First-principles data

low-density amorphous InGaZnO4 (5.53 g/cm³), O atom (bonded to 2 In and 2 Zn; 2.95 Å from the defect) at interstitial H (charge -1; as H on metal; nearest metals In at 1.9 Å, In at 2.0 Å, In at 3.6 Å, In at 3.7 Å and In at 3.7 Å)
functional: HSE06 on r²SCAN geometries
remark: such values missed their lab check; a learned potential made the glass; usually not the lowest form at this charge
¹⁷O NMR quadrupolar coupling parameter C_Q: 2.97 MHz

amorphous In-Ga mixed oxide with a molar In-to-Ga ratio of 1:1, O atom (bonded to 1 In and 2 Ga at 1.81 to 2.19 Å), no defects, quench #3
functional: r²SCAN with semicore states
remark: such values missed their lab check; a learned potential made the glass
¹⁷O NMR quadrupolar coupling parameter C_Q: 5.18 MHz